Simulation summary

[rev-vdW-DF2] Al(iPr-amd)Cl adsorbed on Al-terminated Ni2Al3(10-11), iPr-amd: N,N'-diisopropylacetamidinate: largest C-N bond length inside the adsorbate = 1.57 Å, internal Al-Cl bond length of the adsorbate = 2.17 Å